{"compound": "bare a-HfO₂", "system": "bis(ethylcyclopentadienyl)ruthenium adsorbed on a full inhibitor layer of aniline (bound by aniline → C6H6N* + H*; 1.7 per nm²), supercell area 1.19 nm², p_gas = 10 Pa", "method": "transition-state theory on HSE06-D3(BJ)//r2SCAN+rVV10", "remark": "not checked against measurements; crowded by its periodic images; one patch of a glass that a learned potential made; with estimated vibrations", "log10(θ) at adsorption-desorption equilibrium for the intact molecule, 250 °C, reactions ignored": -3.7}
{"compound": "amorphous Al2O3 with 7.2 OH per nm²", "system": "reaction C10H23OSi* + H2 → C10H24OSi + H* at a full inhibitor layer of (dimethylamino)dimethyl(octyl)silane (bound by SiMe2(nOct)(NMe2) + H* → SiC10H23* + C2H7N; 2.7 per nm²), 1.11 nm² cell, gas at 10 Pa", "method": "transition-state theory on ωB97M-V//r2SCAN+rVV10", "remark": "r2SCAN+rVV10 missed its lab check on layers' densities and losses; crowded by its periodic images; includes a surface proton's move; one patch of a glass that a learned potential made; the slab has a lower form", "Arrhenius activation energy E_a with the adsorbed state as initial state, T = 250 °C [eV]": 1.90, "log10 of the surface reaction rate constant relative to the adsorbed state, k in s⁻¹, T = 250 °C": -6.8}
{"compound": "clean TiN(100)", "system": "reaction MoCl5 → MoCl4* + Cl* at a full inhibitor layer of p-toluidine (bound by toluidine → C7H8N* + ½ H2; 5.6 per nm²), less one molecule per cell,, supercell area 1.78 nm², p_gas = 10 Pa", "method": "transition-state theory on optB88-vdW//r2SCAN+rVV10", "remark": "not checked against measurements; each molecule is taken to wait as the bound ion; from a constrained structure, not a true saddle; the adsorbed precursor is ionized, so this holds only at about one per cell; the product can fall back, so it assumes a further step that takes 1 s; the top may be a constrained point on the way into the layer; with estimated vibrations", "log10 of the site-normalised net rate (s⁻¹) at 250 °C, parallel reactions not considered": -17.7, "log10 of the site-normalised net rate (s⁻¹) at 400 °C, parallel reactions not considered": -17.1, "log10 of the site-normalised net rate (s⁻¹) at 550 °C, parallel reactions not considered": -16.7}
{"compound": "clean Ru(0001)", "system": "reaction [C5H6O2]H* + Ru(acac)2(CO)2 → [C5H6O2]Ru(acac)(CO)2* + Hacac (Ru(acac)2(CO)2 = bis(acetylacetonato)dicarbonylruthenium) at a full inhibitor layer of acetylacetone (enol) (bound by Hacac → C5H7O2* + ½ H2; 2.5 per nm²), 1.57 nm² supercell", "method": "r2SCAN+rVV10", "remark": "an unconfirmed saddle", "Bader net atomic charge of the reacting H at the saddle point [e]": 0.62, "Bader net atomic charge of the reacting Ru at the saddle point [e]": 1.36}
{"compound": "bare Cu(100)", "system": "reaction Hf(NMe2)4 → Hf(NMe2)3* + NMe2* (Hf(NMe2)4 = tetrakis(dimethylamido)hafnium) at a full inhibitor layer of butanethiol (bound by BuSH → C4H9S* + ½ H2; 5.9 per nm²), less one molecule per cell,, 1.01 nm² cell", "method": "rev-vdW-DF2//r2SCAN+rVV10", "remark": "not checked against measurements; a surface atom is drawn up, over an unknown barrier; from a constrained structure, not a true saddle; its electronic state is in doubt; the reference layer relaxed to a lower form", "apparent activation energy relative to the separated reactants [eV]": 3.56, "activation energy E_a referenced to the adsorbed state [eV]": 4.18}
{"compound": "clean W(110)", "system": "Hf(NO3)4 adsorbed on a full inhibitor layer of butanethiol (bound by BuSH → C4H9S* + ½ H2; 6.1 per nm²), less one molecule per cell,, supercell area 1.48 nm², p_gas = 10 Pa", "method": "transition-state theory on rev-vdW-DF2//r2SCAN+rVV10", "remark": "not checked against measurements; the adsorbed precursor is ionized, so this holds only at about one per cell; the reference layer relaxed to a lower form; with estimated vibrations", "log10(θ) at adsorption-desorption equilibrium for the intact molecule, 250 °C, reactions ignored": -5.1}
{"compound": "wurtzite-structure (B4) CoO(0001) with 5.7 bridging OH per nm², standing in for the native oxide of cobalt", "system": "reaction O-H* + Mo(cht)(CO)3 → O-Mo(CO)3(cht·H)* (Mo(cht)(CO)3 = tricarbonyl(cycloheptatriene)molybdenum), supercell area 1.40 nm², p_gas = 10 Pa", "method": "transition-state theory on optB88-vdW//r2SCAN+rVV10", "remark": "r2SCAN+rVV10 missed its lab check on sticking probabilities; includes a rearrangement of the surface; the adsorbed molecule has a nearly broken bond; this method nearly closes the oxide's gap; with estimated vibrations", "log10 of the surface reaction rate constant relative to the adsorbed state, k in s⁻¹, T = 250 °C": -1.4}
{"compound": "amorphous SiO₂ surface with an OH density of 4.1 nm⁻²", "system": "reaction O-H* + MoO2Cl2 → O-MoO2Cl* + HCl at a full inhibitor layer of benzoic acid (bound by PhCOOH + OH* → C7H5O2* + H2O; 3.4 per nm²), less one molecule per cell,, 1.45 nm² supercell", "method": "optB88-vdW//r2SCAN+rVV10", "remark": "not checked against measurements; one patch of a glass that a learned potential made; the slab has a lower form", "apparent activation energy relative to the separated reactants [eV]": 0.04, "activation energy E_a referenced to the adsorbed state [eV]": 1.10, "energy change of reaction from isolated reactants to adsorbed products [eV]": -0.14, "reaction energy from the separated reactants to the separated products [eV]": -0.01}
{"compound": "amorphous Si₃N₄, surface groups: 4.3 NH₂/nm² + 4.3 NH/nm²", "system": "tricarbonyl(trimethylenemethane)ruthenium adsorbed on a full inhibitor layer of phenol (bound by phenol → C6H5O* + H*; 1.7 per nm²), 1.16 nm² supercell", "method": "transition-state theory on optB88-vdW//r2SCAN+rVV10", "remark": "not checked against measurements; one patch of a glass that a learned potential made; the slab has a lower form; with estimated vibrations", "Arrhenius E_a for molecular desorption at 250 °C [eV]": 0.84, "log10 of the rate coefficient for molecular desorption in s⁻¹ at 150 °C": 7.6, "log10 of the rate coefficient for molecular desorption in s⁻¹ at 250 °C": 9.5, "log10 of the rate coefficient for molecular desorption in s⁻¹ at 350 °C": 10.8}
{"compound": "Si(100)(2×1) saturated with one NH₂/H pair per dimer (all NH₂ on one side of the row)", "system": "reaction Si-H* + Ru(EtCp)2 → Si-Ru(EtCp)* + EtCpH (Ru(EtCp)2 = bis(ethylcyclopentadienyl)ruthenium) at a full inhibitor layer of butanethiol (bound by BuSH + NH2* → C4H9S* + NH3; 3.4 per nm²), supercell area 1.18 nm², p_gas = 10 Pa", "method": "transition-state theory on optB88-vdW//r2SCAN+rVV10", "remark": "not checked against measurements; with estimated vibrations", "log10 of the site-normalised net rate (s⁻¹) at 150 °C, parallel reactions not considered": -21.6, "log10 of the site-normalised net rate (s⁻¹) at 250 °C, parallel reactions not considered": -18.1, "log10 of the site-normalised net rate (s⁻¹) at 350 °C, parallel reactions not considered": -15.7}
{"compound": "amorphous MoO3 with 4.1 OH per nm² (a model of molybdenum's native oxide)", "system": "reaction [C5H4N]H* + Hf(NMe2)4 → [C5H4N]Hf(NMe2)3* + HNMe2 (Hf(NMe2)4 = tetrakis(dimethylamido)hafnium) at a full inhibitor layer of pyridine (bound by pyridine → C5H4N* + H*; 2.0 per nm²), 1.46 nm² cell", "method": "r2SCAN+rVV10", "remark": "not checked against measurements; a structure isn't fully relaxed; one patch of a glass that a learned potential made", "energy change of reaction from isolated reactants to adsorbed products [eV]": -2.18, "reaction energy from the separated reactants to the separated products [eV]": -1.46}
{"compound": "clean Mo(110)", "system": "reaction Hf(MeCp)2Me2 → HfC12H13* + H* + CH3* + CH3* (in which further bonds part too; Hf(MeCp)2Me2 = dimethylbis(methylcyclopentadienyl)hafnium), 1.12 nm² supercell", "method": "RPBE//r2SCAN+rVV10", "remark": "not checked against measurements; other bonds change too", "energy change of reaction from isolated reactants to adsorbed products [eV]": -0.67}
{"compound": "bare Ru(0001) versus α-cristobalite SiO2(101) with 4.9 Si-H per nm²", "system": "initial uptake of RuO4 with no inhibitor, under 10 Pa of precursor", "method": "transition-state theory on optB88-vdW//r2SCAN+rVV10 (no better than guessing on published processes)", "remark": "r2SCAN+rVV10 missed its lab check on sticking probabilities; first steps on ideal surfaces, not a film's selectivity; this approach missed its lab check on selectivity; uptake on H-terminated cristobalite may be too low; uptake on Ru(0001) may be too high", "log10 of the uptake rate on Ru(0001) over that on H-terminated cristobalite (150 °C)": 4.6, "log10 of the uptake rate on Ru(0001) over that on H-terminated cristobalite (250 °C)": 4.3, "log10 of the uptake rate on Ru(0001) over that on H-terminated cristobalite (350 °C)": 4.1}
{"compound": "1 ML H(fcc)/Co(0001)", "system": "MoO2Cl2 adsorbed, 0.84 nm² supercell", "method": "r2SCAN+rVV10", "minimum O(molecule)–Co(surface) distance [Å]": 3.32, "Bader net charge of the adsorbate [e]": -0.06}
{"compound": "amorphous WO3 with 4.1 OH per nm² (a model of tungsten's native oxide), carrying the product of O-H* + RuCpEt(CO)2 → O-Ru(C5H5)(CO)2* + C2H6", "system": "reaction Ru(C5H5)(CO)2* + H2 → RuH(C5H5)(CO)2* + H* (with that H on an atom that held the fragment, and then RuC7H6O2 leaves to the gas), 1.46 nm² supercell", "method": "rev-vdW-DF2//r2SCAN+rVV10", "remark": "not checked against measurements; one patch of a glass that a learned potential made; the precursor's own reaction is doubtful", "activation energy E_a referenced to the adsorbed state [eV]": 1.16, "apparent activation energy relative to the separated reactants [eV]": 1.06, "annealed-surface reaction energy, separated reactants to adsorbed products [eV]": -0.18, "E(separated products) − E(separated reactants), with the surface annealed [eV]": 0.59, "reaction energy for desorption of the gaseous product [eV]": 0.77}